## rhombohedral CoFe₆Ge in R-3m, #166, (0001) face
r²SCAN results
ΔE_O* (r2SCAN): -0.617 eV

## Pd3S2 in R32, (10-14) surface
r²SCAN results
ΔE_O* (r2SCAN): 1.79 eV
E_ads of OOH (r2SCAN): 4.28 eV
r²SCAN adsorption energy difference ΔE_O − ΔE_OOH: -2.49 eV

## monoclinic Co₃MnB₄ in Pm, #6, (012) face
r²SCAN results
ΔE_O* (r2SCAN): -0.95 eV
ΔE_N* (r2SCAN): -0.48 eV
nitrogen adsorption energy minus oxygen adsorption energy with the r2SCAN meta-GGA functional: 0.463 eV

## orthorhombic Fe₅B₂ in Cmmm, #65, (111) face
r²SCAN results
ΔE_O* (r2SCAN): -1.11 eV
ΔE_N* (r2SCAN): -0.97 eV
nitrogen adsorption energy minus oxygen adsorption energy with the r2SCAN meta-GGA functional: 0.137 eV

## C49 TiSi2 in Cmcm
r²SCAN results
remark: −0.77 eV on another face
ΔE_O* (r2SCAN): -1.543 eV

## tetragonal Rh₅V₂Ge in P4/mmm, #123, (112) face, slab: large
r²SCAN results
ΔE_O* (r2SCAN): -1.02 eV

## orthorhombic CuRb₂F₅ in Pnma, #62, (001) face, slab: large
r²SCAN results
ΔE_O* (r2SCAN): 4.542 eV
E_ads of OOH (r2SCAN): 4.37 eV
r²SCAN adsorption energy difference ΔE_O − ΔE_OOH: 0.17 eV

## orthorhombic FeTaSi in Pnma, #62, (101) face
r²SCAN results
ΔE_O* (r2SCAN): -2.595 eV

## ScTaOs2 in Fm-3m, (110) surface
r²SCAN results
ΔE_O* (r2SCAN): -2.101 eV

## Fe2Co13 in C2/m, (510) surface, slab: large
r²SCAN results
ΔE_O* (r2SCAN): -0.64 eV

## cubic InRhSb in F-43m, #216, (111) face
r²SCAN results
ΔE_O* (r2SCAN): 1.19 eV
ΔE_C* (r2SCAN): 3.62 eV
carbon adsorption energy minus oxygen adsorption energy with the r2SCAN meta-GGA functional: 2.429 eV

## hexagonal ZnNi₃Ti₂ in P6₃/mmc, #194, (10-12) face, slab: large
r²SCAN results
ΔE_O* (r2SCAN): -2.146 eV

## trigonal InPd₂Se₃ in P-3m1, #164, (0001) face
r²SCAN results
ΔE_O* (r2SCAN): 2.11 eV
E_ads of OH (r2SCAN): 0.56 eV
r²SCAN adsorption energy difference ΔE_O − ΔE_OH: 1.55 eV

## cubic NiFe₇ in Im-3m, #229, (110) face
r²SCAN results
ΔE_O* (r2SCAN): -1.202 eV

## Hf3Ti2Ge3 in P63/mcm, (0001) surface
r²SCAN results
ΔE_O* (r2SCAN): -3.776 eV

## YAu2 in I4/mmm, (110) surface
r²SCAN results
ΔE_O* (r2SCAN): 0.163 eV
E_ads of OOH (r2SCAN): 2.21 eV
r²SCAN adsorption energy difference ΔE_O − ΔE_OOH: -2.05 eV

## tetragonal AlFe₆Ge in P4/mmm, #123, (112) face
r²SCAN results
ΔE_O* (r2SCAN): -0.62 eV
ΔE_C* (r2SCAN): 2.39 eV
carbon adsorption energy minus oxygen adsorption energy with the r2SCAN meta-GGA functional: 3.016 eV

## tetragonal Ru₃Nb₂Mg in P4/mmm, #123, (001) face
r²SCAN results
ΔE_O* (r2SCAN): -1.359 eV

## orthorhombic GaNiNd in Pnma, #62, (101) face
r²SCAN results
ΔE_O* (r2SCAN): -1.78 eV
ΔE_C* (r2SCAN): 2.10 eV
carbon adsorption energy minus oxygen adsorption energy with the r2SCAN meta-GGA functional: 3.89 eV

## cubic Be₂IrCo in Fm-3m, #225, (100) face
r²SCAN results
ΔE_O* (r2SCAN): -1.41 eV

## tetragonal Ni₂ErGe₂ in I4/mmm, #139, (103) face
r²SCAN results
ΔE_O* (r2SCAN): -1.25 eV
ΔE_C* (r2SCAN): 2.75 eV
carbon adsorption energy minus oxygen adsorption energy with the r2SCAN meta-GGA functional: 4.00 eV

## Fe3NiSi in P213, (110) surface, slab: large
r²SCAN results
ΔE_O* (r2SCAN): -0.812 eV

## Au in Fm-3m, (111) surface
r²SCAN results
ΔE_O* (r2SCAN): 2.367 eV
E_ads of OOH (r2SCAN): 4.51 eV
r²SCAN adsorption energy difference ΔE_O − ΔE_OOH: -2.14 eV

## tetragonal Hf₄YN₅ in I4/m, #87, (001) face
r²SCAN results
ΔE_O* (r2SCAN): -1.803 eV

## cubic GaNiFe₆N₂ in Fm-3m, #225, (100) face
r²SCAN results
ΔE_O* (r2SCAN): -0.74 eV
ΔE_N* (r2SCAN): -0.54 eV
nitrogen adsorption energy minus oxygen adsorption energy with the r2SCAN meta-GGA functional: 0.202 eV

## tetragonal GaPt₅P in P4/mmm, #123, (001) face
r²SCAN results
ΔE_O* (r2SCAN): 0.203 eV
E_ads of OOH (r2SCAN): 3.02 eV
r²SCAN adsorption energy difference ΔE_O − ΔE_OOH: -2.82 eV

## tetragonal AlW₂Si₃ in P4mm, #99, (001) face
r²SCAN results
ΔE_O* (r2SCAN): -1.38 eV
ΔE_C* (r2SCAN): 1.46 eV
carbon adsorption energy minus oxygen adsorption energy with the r2SCAN meta-GGA functional: 2.84 eV

## cubic Zr₃YN₄ in Pm-3m, #221, (100) face
r²SCAN results
ΔE_O* (r2SCAN): -1.708 eV

## orthorhombic HfMgSc₂ in Pmmn, #59, (010) face, slab: large
r²SCAN results
ΔE_O* (r2SCAN): -4.027 eV

## La5B2N6 in C2/m, (311) surface
r²SCAN results
ΔE_O* (r2SCAN): -2.748 eV

## HfTiCN in R3m, (10-14) surface
r²SCAN results
ΔE_O* (r2SCAN): -0.332 eV

## orthorhombic FeMn in Pmma, #51, (100) face
r²SCAN results
ΔE_O* (r2SCAN): -1.36 eV
ΔE_N* (r2SCAN): -1.10 eV
nitrogen adsorption energy minus oxygen adsorption energy with the r2SCAN meta-GGA functional: 0.26 eV